We ran DFT-r2SCAN on PtHfO4 (Cmmm) and found that its net spin moment is 0.00 Bohr magnetons per atom.

When rhombohedral Sn$_{3}$Te$_{2}$I$_{2}$ (R$\bar{3}$m, no. 166) is calculated with DFT-r2SCAN, the net spin moment is 0.00 Bohr magnetons per atom.

We ran optB86b-vdW on YScSe4 (P4mm) and found that its net spin moment is 0.00 Bohr magnetons per atom.

When orthorhombic CdTlSb (Pnma, no. 62) is calculated with r2SCAN+rVV10, the net spin moment is 0.00 Bohr magnetons per atom.

We ran DFT-r2SCAN on orthorhombic Na$_{11}$Te$_{4}$F$_{3}$ (Imm2, no. 44) and found that its net spin moment is 0.00 Bohr magnetons per atom.

When CsYZnSe3 (Cmcm) is calculated with DFT-HSE06, the net spin moment is 0.00 Bohr magnetons per atom.

We ran DFT-r2SCAN on tetragonal ScGeH (I4$_{1}$/amd, no. 141) and found that its net spin moment is 0.00 Bohr magnetons per atom.

When rhombohedral KHfSe$_{2}$ (R$\bar{3}$m, no. 166) is calculated with DFT-r2SCAN, the net spin moment is 0.00 Bohr magnetons per atom.

We ran DFT-r2SCAN on cubic Mg$_{2}$PdSb (Fm$\bar{3}$m, no. 225) and found that its net spin moment is 0.00 Bohr magnetons per atom.

We ran r2SCAN+rVV10 on rhombohedral MgCr$_{2}$O$_{7}$ (R$\bar{3}$, no. 148) and found that its net spin moment is 0.00 Bohr magnetons per atom.

We ran r2SCAN+rVV10 on cubic Li$_{2}$MgSn (F$\bar{4}$3m, no. 216) and found that its net spin moment is 0.00 Bohr magnetons per atom.

When hexagonal Hf$_{3}$Ti$_{3}$CoIn$_{2}$ (P$\bar{6}$2m, no. 189) is calculated with DFT-r2SCAN, the net spin moment is 0.00 Bohr magnetons per atom.

We ran r2SCAN+rVV10 on orthorhombic CdSb (Pbca, no. 61) and found that its net spin moment is 0.00 Bohr magnetons per atom.

When hexagonal CaCuSi (P$\bar{6}$m2, no. 187) is calculated with r2SCAN+rVV10, the net spin moment is 0.00 Bohr magnetons per atom.

We ran DFT-r2SCAN on monoclinic RbBr$_{3}$ (P2$_{1}$, no. 4) and found that its net spin moment is 0.00 Bohr magnetons per atom.

When hexagonal LaHSe (P$\bar{6}$m2, no. 187) is calculated with DFT-r2SCAN, the net spin moment is 0.00 Bohr magnetons per atom.

When CsGeI3 (Cmc21) is calculated with r2SCAN+rVV10, the net spin moment is 0.00 Bohr magnetons per atom.

We ran DFT-r2SCAN on Yb3LuPd4 (Im-3m) (remark: the magnetic order is undecided) and found that its net spin moment is 0.05 Bohr magnetons per atom.

When RbClF (I4/mmm) is calculated with r2SCAN+rVV10, the net spin moment is 0.00 Bohr magnetons per atom.

When tetragonal Li$_{2}$MgSn$_{2}$ (I4/mmm, no. 139) is calculated with DFT-PBE, the net spin moment is 0.00 Bohr magnetons per atom.

We ran r2SCAN+rVV10 on tetragonal Hg$_{5}$As$_{2}$I$_{4}$ (I$\bar{4}$, no. 82) and found that its net spin moment is 0.00 Bohr magnetons per atom.

We ran r2SCAN+rVV10 on trigonal Sc$_{2}$Ta$_{4}$O$_{2}$Se$_{11}$ (P$\bar{3}$m1, no. 164) (remark: the magnetic order is undecided) and found that its net spin moment is 0.08 Bohr magnetons per atom.

We ran r2SCAN+rVV10 on orthorhombic Rb$_{3}$Pd$_{2}$H$_{5}$ (Immm, no. 71) and found that its net spin moment is 0.00 Bohr magnetons per atom.

We ran DFT-r2SCAN on monoclinic KVTeO$_{6}$ (C2, no. 5) and found that its net spin moment is 0.00 Bohr magnetons per atom.